Calculated properties

Crystal  Symmetry  Case  Method  Remark  Result
amorphous InGaZnO4  -  O atom (bonded to 2 In and 1 Ga; 3.83 Å from the defect) at an O vacancy holding one H (charge -1; as H on metal; the missing O was bonded to 3 In; nearest metals In at 1.9 Å, In at 2.0 Å, In at 2.2 Å, Zn at 3.0 Å and In at 3.1 Å)  LAK on r2SCAN geometries  such values missed their lab check; a learned potential made the glass; it may ionize in a larger cell; metals trap two of the electrons, and in HSE06 such forms are almost never as stable as charge +1  quadrupole coupling C_Q of ¹⁷O 5.31 MHz
bare Ru(0001) slab  -  surface Ru atom (bonded to 9 Ru, and to Cl and Ti of the adsorbate; 0.1 Å above the adsorbate-free surface's top heavy atom; one of 2 alike) beside the adsorbed product of the step TiCl3* → TiCl2* + Cl* (earlier: TiCl4 dissociates at its bond to Cl), surface concentration Γ = 0.99 nm⁻²  r2SCAN on r2SCAN+rVV10 geometries  the product may have lower forms  Bader charge of Ru (ground state) 0.07 e; Bader charge of Ru (with the core hole, counting its charge) -0.21 e
hydroxylated m-ZrO₂(-111) surface (4.5 bridging OH/nm²)  -  reaction O-H* + MoCl5 → O-MoCl4* + HCl at a full inhibitor layer of butylphosphonic acid (bound by BuPO3H2 + OH* → PC4H10O3* + H2O; 4.5 per nm²), less one molecule per cell,, 10 Pa gas pressure, 1.33 nm² cell  transition-state theory on r2SCAN+rVV10  not checked against measurements; an unconfirmed saddle; the reference layer relaxed to a lower form; with estimated vibrations  log10 of the prefactor of the reaction from the adsorbed state in s⁻¹ (400 °C) 12.4; log10 of the rate constant of the reaction from the adsorbed state in s⁻¹ (400 °C) 1.8
reaction Al(EtCp)I* → AlI* + (EtCp)* on Al/Co-terminated CoAl(110)  -  -  harmonic transition-state theory on optB88-vdW//rev-vdW-DF2  the same calculation in rev-vdW-DF2 missed its lab check on barriers  log10 of the forward rate constant in s⁻¹ (200 °C) 7.8; log10 of the forward rate constant in s⁻¹ (300 °C) 8.7; log10 of the forward rate constant in s⁻¹ (400 °C) 9.4; log10 of the backward rate constant in s⁻¹ (300 °C, per site at unit coverages) 8.2
reaction Rh(OH)₃(g) + e⁻ → Rh(OH)₂(g) + OH⁻(g)  -  -  B2GP-PLYP-D3(BJ)//ωB97X-D3(BJ)  not checked against measurements  thermochemical threshold energy at 0 K 1.13 eV
splitting of adsorbed Si₂H₆ into adsorbed SiH₃SiH₂ and one hydrogen adatom on the silicon-terminated (10-11) plane of hexagonal MoSi₂  -  -  optB88-vdW//rev-vdW-DF2  the same calculation in rev-vdW-DF2 missed its lab check; the saddle is mainly another motion than the bond's breaking  activation barrier from the adsorbed reactant 0.26 eV; energy of the transition state relative to the gas-phase reactant -0.20 eV
diffusion of the B interstitial or interstitialcy along the Σ9 (221)[1-10] symmetric tilt grain boundary in diamond-cubic Si  -  charge state 0  DD-PBE0  not checked against measurements  migration barrier (along [1-10]) 1.24 eV; migration barrier (along [11-4]) 1.45 eV
aqueous cleavage of the B-O bond of [B(OH)2(OOH)-OH]⁻ by H2O2 (keeping its O-O bond)  -  dissociative mechanism, 3 additional explicit waters, etchant concentration 1 mol/L  ωB97M-V/SMD//B3LYP-D4  this method missed its lab check  electronic energy of the reactant complex relative to the separated reactants -59.2 kJ/mol; electronic energy of the first transition state relative to the separated reactants (B-O breaks and H transfer) 0.1 kJ/mol; electronic energy of the intermediate relative to the separated reactants (with the bond broken and nothing in its place) -18.6 kJ/mol; electronic energy of the second transition state relative to the separated reactants (B-O forms) -0.6 kJ/mol; electronic energy of the product complex relative to the separated reactants -57.7 kJ/mol
gaseous Mo(CO)(CNMe)  -  name: carbonyl(methyl isocyanide)molybdenum  CCSD(T)//ωB97X-D3(BJ)  not checked against measurements; a ground state's spin is unsure  vertical electron affinity 0.86 eV; adiabatic electron affinity 1.31 eV
hexagonal La₂O₃  P-3m1  fluorine in an interstitial position  hybrid DFT (HSE06)  a lower state may be missing; a charge may not be stable; the guest may have taken a host atom's site; this method missed its lab check  highest stable charge 3 e
bare β-Ga2O3(010)  -  ligand transfer O* + CCl4 → O-CCl3* + Cl*, which hands Cl to a top Ga atom (originally bonded to 3 O), 1.37 nm² cell  transition-state theory on HSE06-D3(BJ)//r2SCAN+rVV10  not checked against measurements; its electronic state is in doubt; the path was followed in a higher electronic state; the surface is metastable, as it has a lower form  log10 of the rate of crossing the barrier in s⁻¹ (from the gas at 1 Torr, per free site, 150 °C) 3.6; log10 of the rate of crossing the barrier in s⁻¹ (from the gas at 1 Torr, per free site, 250 °C) 3.3; log10 of the rate of crossing the barrier in s⁻¹ (from the gas at 1 Torr, per free site, 350 °C) 3.1; log10 of the rate constant of crossing the barrier in s⁻¹ (from the adsorbed state, 150 °C) 5.5; log10 of the rate constant of crossing the barrier in s⁻¹ (from the adsorbed state, 250 °C) 6.9; log10 of the rate constant of crossing the barrier in s⁻¹ (from the adsorbed state, 350 °C) 7.9
CCCHCHCCC adsorbed on the Mo (110) facet  -  -  r2SCAN+rVV10//rev-vdW-DF2  the same calculation in rev-vdW-DF2 missed its lab check  formation energy (against CH4(g) and H2(g)) 6.85 eV